the gas-phase dissociation SiMe3(OtBu) → SiMe3 + OtBu by B2GP-PLYP-D3(BJ)//ωB97X-D3(BJ) (remark: not checked against measurements) → 0 K bond dissociation energy 5.08 eV
(101) surface of α-cristobalite SiO2 with a single-silanol density of 4.9 nm⁻², etch step (*O)3SiF + H2S(g) → (*O)2SiF(SH) + *OH (H2S breaking the Si-O back bond), in-plane cell area of 1.63 nm² by HSE06-D3(BJ)//r2SCAN+rVV10 with a CCSD(T) cluster correction (remark: not checked against measurements) → adsorption energy of the pre-reaction complex (negative if exothermic) -0.49 eV, ΔE (separated reactants → product) 1.28 eV
a 5-layer stack of WS2 in AbA BaB AbA BaB AbA stacking, sites lettered from the bottom, anions in capitals by HSE06 on r2SCAN+rVV10 geometries (remark: not checked against measurements) → computed bandgap energy 1.69 eV
cubic Au (Fm-3m), freestanding 1.43 nm (111) film, conduction along [10-1] at 300 K, 6 atomic planes thick by PBEsol + non-self-consistent spin-orbit coupling on rescaled r2SCAN geometries (remark: not checked against measurements) → conductance per unit width in the ballistic limit 17.2 G₀/nm, Sharvin conductance per unit area 0.941 ×10¹⁵ S/m², ballistic conductance per unit area relative to bulk 1.03, σ/σ_bulk (same constant τ) 0.974
isolated Al adatom on Ir(111) by transition-state theory on PBEsol with r2SCAN+rVV10's prefactor (remark: the same calculation in r2SCAN+rVV10 missed its lab check on barriers) → adatom hop rate per path along the easy diffusion direction at 25 °C 3.3e+08 s⁻¹, adatom hop rate per path along the easy diffusion direction at 100 °C 2.2e+09 s⁻¹, adatom hop rate per path along the easy diffusion direction at 250 °C 2e+10 s⁻¹, adatom hop rate per path along the easy diffusion direction at 400 °C 6.8e+10 s⁻¹
amorphous In-Ga-Zn-O (In:Ga:Zn = 10:1:1), O atom (bonded to 2 In and 1 Ga; to 2 In, 1 Ga and 1 Zn without the defect; 3.08 Å from the defect) at an O vacancy (charge 0; the missing O was bonded to 3 In; nearest metals In at 2.0 Å, In at 2.1 Å, In at 2.3 Å, In at 2.9 Å and Zn at 3.2 Å) by r²SCAN (remark: not checked against measurements; a learned potential made the glass; it may ionize in a larger cell; with the core hole its sign may differ) → initial-state contribution to the O 1s binding energy shift from the average over O atoms in the defect-free film -0.04 eV, initial-state O 1s core-level binding energy shift relative to the same atom in the defect-free structure 0.19 eV
bare ruthenium(0001), reaction Hf(NMe2)4 → C8H23HfN4* + H* (by C-H scission; Hf(NMe2)4 = tetrakis(dimethylamido)hafnium) at a full inhibitor layer of butanal (bound by butanal → C4H7O* + ½ H2; 3.8 per nm²), less one molecule per cell,, at a gas pressure of 10 Pa, in a 1.57 nm² simulation cell by transition-state theory on optB88-vdW//r2SCAN+rVV10 (remark: not checked against measurements; assumes that the H is carried off; with estimated vibrations) → base-10 logarithm of the per-site net rate in s⁻¹ at 150 °C, assuming no competing reactions -0.4, base-10 logarithm of the per-site net rate in s⁻¹ at 250 °C, assuming no competing reactions -1.6, base-10 logarithm of the per-site net rate in s⁻¹ at 350 °C, assuming no competing reactions -2.4
half-Heusler ZrNiBi, structure optimized with r2SCAN by HSE → ⟨v_F⟩ 6.22 ×10⁵ m/s
interstitial F in amorphous In-Ga-Zn oxide (In:Ga:Zn = 2:2:1), at a site where it rests at charge -1 as a fluoride ion, with F bonded to In at 2.19 Å, Ga at 2.21 Å, In at 2.21 Å, Fermi level at the conduction band minimum, against ½F2 by HSE06 (relaxed in HSE06) (remark: a learned potential made the glass; not checked against measurements; one site in one model) → E^f (q = -1) -3.04 eV
added Ni atom in organosilicate glass (SiCOH), methyl-to-silicon ratio 2:3, defect charge -1, E_F at mid-gap, mean over cells (lowest-energy site in each) by r²SCAN (remark: not checked against measurements; the glass is a bond-switching model) → formation energy in the Ni-rich limit (bulk Ni reference) 4.88 eV, solution energy relative to an isolated Ni atom 0.29 eV
tetragonal ZrSiO4 (I4_1/amd), Si vacancy, charge -3, spin 1/2, about Cs symmetry, nucleus: Zr with 8 O at 2.06 to 2.27 Å, 2.06 Å from the atom with the most spin by HSE (remark: this charge is never the stable one; the sign means little, as η is near 1) → ⁹¹Zr quadrupole coupling constant C_Q 26.8 MHz, EFG asymmetry parameter η 0.93
the gas-phase dissociative ionization e⁻ + SrI2 → SrI + I⁺ + 2 e⁻ by B2GP-PLYP-D3(BJ)//ωB97X-D3(BJ) (remark: not checked against measurements) → 0 K thermochemical threshold energy 13.83 eV
polar orthorhombic ZrO2 (space group 29) with cation-site Al at 6.25% and compensating O vacancies on 1.56% of the O sublattice, film orientation (001), -2% biaxial strain, Zr30Al2O63 simulation cell, one quasi-random structure by GGA-PBEsol (remark: not checked against measurements) → mean static relative permittivity at constant strain 27.7, static dielectric constant normal to the film at fixed strain 34.9, mean electronic dielectric constant 5.41, ε_11^S (static, a = long axis) 21.5, static dielectric constant along b at fixed strain 26.7, polar-axis (c) static dielectric constant, strain-clamped 34.9
elementary step Al(CH3)3I* + * → Al(CH3)3* + I* on Mo(111) by r2SCAN+rVV10//rev-vdW-DF2 (remark: the same calculation in rev-vdW-DF2 missed its lab check) → forward activation barrier from the adsorbed reactant 0.22 eV
Hf0.5Zr0.5O2 (Pca2₁) doped with Ti at 3.12% of the cation sublattice, zero pressure, one Zr16Hf15TiO64 SQS by HSE (remark: not checked against measurements) → lattice constant a 5.258 Å, lattice parameter b 5.036 Å, cell parameter c 5.066 Å
elementary step AlH(CH3)2* + * → Al(CH3)2* + H* on RuAl(100) with Al termination by harmonic transition-state theory on RPBE//rev-vdW-DF2 → 200 °C forward rate constant, log10(k/s⁻¹) 3.8, 300 °C forward rate constant, log10(k/s⁻¹) 5.6, 400 °C forward rate constant, log10(k/s⁻¹) 6.8, log10(k_rev/s⁻¹) at 300 °C, per site at unit coverages 11.2, base-10 logarithm of the reactive sticking coefficient at 300 °C -2.4
the gas-phase dissociation ZrCl4(py) → ZrCl3(py) + Cl, py: pyridine by PBE0-D3(BJ)//ωB97X-D3(BJ) (remark: not checked against measurements) → 0 K bond dissociation energy 4.55 eV
hydroxylated monoclinic ZrO2(-111), with 4.5 bridging OH per nm², reaction [C4H9S]* + Hf(NMe2)4 → NMe2* + [C4H9S]Hf(NMe2)3 (Hf(NMe2)4 = tetrakis(dimethylamido)hafnium) at a full inhibitor layer of butanethiol (bound by BuSH + OH* → C4H9S* + H2O; 3.0 per nm²), 1.33 nm² cell, gas at 10 Pa by transition-state theory on rev-vdW-DF2//r2SCAN+rVV10 (remark: not checked against measurements; in the adsorbed product the ligand only bridges to the surface; no saddle was found; the products lie above the transition state; with estimated vibrations) → base-10 logarithm of the per-site net rate in s⁻¹ at 150 °C, assuming no competing reactions -6.0, base-10 logarithm of the per-site net rate in s⁻¹ at 250 °C, assuming no competing reactions -6.3, base-10 logarithm of the per-site net rate in s⁻¹ at 350 °C, assuming no competing reactions -6.5
hydrogen-terminated silicon (111) with one Si-H bond per top-layer atom, etch step (*Si)Si(OH)3 + H2O(g) → *SiH + Si(OH)4(g) (H2O breaking the last Si-Si back bond; once the site has reacted with 2 H2O), in-plane cell area of 1.15 nm² by r2SCAN+rVV10 (remark: not checked against measurements) → adsorption energy of the pre-reaction complex (negative if exothermic) -0.52 eV
Si27C18O45H54 model of porous organosilicate glass (SiCOH) with two methyls for every three silicon atoms, one CO2 molecule, single-cell bottleneck, center-to-nearest-atom distance 2.25 Å in the pristine glass, closest approach 2.63 Å between O and H, evaluated at the transition state by r2SCAN+rVV10 (remark: the glass is a bond-switching model; the gas only turns or shifts at the saddle; the top is approximate, as no saddle converged) → highest harmonic normal-mode frequency of the gas species with the glass network fixed 2410 cm⁻¹, harmonic wavenumber ν̃ of the 2nd highest guest mode in a rigid glass matrix 1360 cm⁻¹, guest harm. vib. freq. (3rd highest, glass fixed) 650 cm⁻¹, ω_harm of the guest (4th highest mode, fixed host) 640 cm⁻¹, ω_harm of the guest (5th highest mode, fixed host) 110 cm⁻¹, ω_harm of the guest (6th highest mode, fixed host) 60 cm⁻¹
clean TiN(100) versus amorphous Al2O3 with a surface OH density of 7.2 per nm², initial uptake of bis(tert-butylimido)bis(dimethylamido)molybdenum after the inhibitor butanal (100 Pa; a layer with a one-molecule gap in each cell wherever it stays), P_prec = 10 Pa by transition-state theory on rev-vdW-DF2//r2SCAN+rVV10 (no better than guessing on published processes) (remark: this method missed its lab check on sticking probabilities; first steps on ideal surfaces, not a film's selectivity; one patch of a glass that a learned potential made; the limits are for a further step that takes 1 s or no time; the slab has a lower form; this approach missed its lab check on selectivity; uptake on Al2O3 is rough; uptake on TiN(100) is rough) → lower limit of log10(uptake rate on TiN(100) / uptake rate on Al2O3) at 250 °C -29.5, lower limit of log10(uptake rate on TiN(100) / uptake rate on Al2O3) at 350 °C -26.8, log10(r_TiN(100)/r_Al2O3) upper bound (250 °C) -28.2, log10(r_TiN(100)/r_Al2O3) upper bound (350 °C) -23.5
t-Hf0.5Zr0.5O2:Al (P42/nmc) with 6.25% Al on the cation sublattice and 1.56% charge-compensating V_O on the O sublattice, film constrained in plane to the (111) net of the polar phase, biaxially strained by -2%, own lowest-energy orientation, alloy modeled by one Hf15Zr15Al2O63 SQS by r²SCAN (remark: the same calculation in r2SCAN+rVV10 missed its lab check; the polar phase is strongly distorted; the tetragonal cell is distorted, and is tetragonal only on average) → ΔE relative to the polar Pca2_1 film -13.0 meV per formula unit
elementary step SiF2I* → SiFI* + F* on the Si-terminated (011) surface of IrSi (axes b < a < c) by rev-vdW-DF2 (remark: not checked against measurements) → energy change of the surface reaction, each species adsorbed on its own -0.52 eV
beta-Si3N4 (P6_3/m), substitutional Ta impurity at the Si site, q = +1, n_def = 1 × 10²⁰ cm⁻³, no scattering by free carriers by r2SCAN + T-matrix and Boltzmann transport (remark: this method missed its lab check on dopants that give free carriers; the defect's scattering is probably a little low; this method makes the pure crystal's conductivity far too high) → average inverse phonon lifetime due to defects at 2 THz 12 ns⁻¹, average inverse phonon lifetime due to defects at 3 THz 340 ns⁻¹, average inverse phonon lifetime due to defects at 4 THz 490 ns⁻¹, average inverse phonon lifetime due to defects at 6 THz 120 ns⁻¹, average inverse phonon lifetime due to defects at 8 THz 120 ns⁻¹, average inverse phonon lifetime due to defects at 12 THz 110 ns⁻¹
cubic Al (Fm-3m), interstitial oxygen paired with off-centre substitutional sulfur on the aluminum site, pair at 4.99 Å in a cell of 108 lattice sites, no bridging host atoms, 4 Al in the first shell of O, 5 in that of S by r²SCAN → excess relaxation volume of the pair over the two separated defects combined -0.2 Å^3, largest displacement among the host lattice atoms 0.20 Å, QTAIM atomic charge q(O) -1.86 e, minimum O-Al distance 1.86 Å, QTAIM atomic charge q(S) -1.82 e, minimum S-Al distance 2.33 Å
aqueous cleavage of the Si-N bond of Si(NH2)3-N(SiH3)2 (a cluster model of silicon nitride) by water (helped by NH4⁺), 3 additional explicit water molecules, 1 M etchant, associative mechanism by r2SCAN-D4/SMD//B3LYP-D4 (remark: this method missed its lab check; the change with temperature is unreliable; probably overstates the barrier, as another protonated group would leave first; another path, with a much lower barrier, may be taken instead; ωB97M-V's Si-N barriers are far below those from measured etch rates) → base-10 logarithm of the per-bond Eyring rate in s⁻¹ at 80 °C and an etchant concentration of 1 mol L⁻¹ 1.9
OH-terminated amorphous Al2O3 (7.2 OH nm⁻²), reaction SiH3Cl → SiH3* + Cl*, at a gas pressure of 10 Pa, in a 1.11 nm² simulation cell by transition-state theory on rev-vdW-DF2//r2SCAN+rVV10 (remark: this method missed its lab check on sticking probabilities; a lower path may exist; includes a surface proton's move; one patch of a glass that a learned potential made; the slab has a lower form; with estimated vibrations) → decadic logarithm of the rate coefficient in s⁻¹ for reaction out of the adsorbed state at 250 °C 0.8
rutile-phase TiO2 in which, per 8 formula units, N occupies 2 of the O sites and 1 O site is left empty, lowest-energy config. found, stress = 0, s.g. Imm2, ideal-rutile axes a ≤ b by r2SCAN+rVV10 (remark: not checked against measurements) → a 4.607 Å, b 4.607 Å, unit-cell edge length c 2.994 Å, unit-cell volume per formula unit (V/Z) 31.76 Å^3, maximum deviation from 90° of the angles between lattice vectors 1.8 deg
bare Pnma-NiSi(010) (shortest cell edge along b), Cl atom (in CH3Cl2Si; bonded to Si, and to Ni of the surface) of reacted SiMeCl3 (split into CH3Cl2Si (on Ni and Si) and Cl (on Si)), surface coverage 0.89 nm⁻² by r2SCAN ΔSCF on r2SCAN+rVV10 geometries (remark: not checked against measurements; the thin slab distorts; the surface is metastable, as it has a lower form; other products may be lower) → core-level Cl 2p3/2 binding-energy shift (relative to Cl bonded to Si in gaseous SiMeCl3, after adding the adsorbate-free surface's work function) -2.03 eV, initial-state part of the Cl 2p3/2 shift (relative to Cl bonded to Si in gaseous SiMeCl3, after adding the adsorbate-free surface's work function) 0.47 eV, final-state (screening) part of the Cl 2p3/2 shift (relative to Cl bonded to Si in gaseous SiMeCl3, after adding the adsorbate-free surface's work function) -2.50 eV
monoclinic Ga2O3, Ga vacancy, charge -2, spin 1/2, on the Ga site with 4 O at a mean 1.84 Å, about Cs symmetry, nucleus: Ga with 6 O at 1.91 to 2.11 Å, 1.98 Å from the atom with the most spin, mean of 2 alike by DD-PBE0 on HSE06 geometries (remark: the state is in doubt) → nuclear quadrupole coupling constant (NQCC) of gallium-69 11.8 MHz, net spin within the atom's Voronoi cell -0.007 electrons
unsupported (111) nanosheet comprising 5 cationic layers of orthorhombic Pca21-HfO2, ε_biaxial = -3%, 1 OH⁻(ads) on P+ and 1 H⁺(ads) on P− per cell of area 42 Å², polar axis ∥ [001] by r2SCAN+rVV10 (remark: not checked against measurements) → average cation–OH bond length for 2-fold coordinated OH on the negative polar surface 2.16 Å, Bader charge averaged over OH species bonded to 2 cations at the surface with negative bound charge -0.69 e
amorphous In-Ga-Zn oxide (In:Ga:Zn = 1:1:2), O atom (bonded to 1 In, 2 Ga and 1 Zn at 1.85 to 2.31 Å), defect-free, quenched sample 3 by HSE06 on r2SCAN geometries (remark: such values missed their lab check; a learned potential made the glass) → ¹⁷O quadrupolar coupling constant C_Q 3.42 MHz